Calculations on ScTaO4 in I-4m2, No. 119 with DFT-LDA yield an energy of formation of -3.6 eV/atom.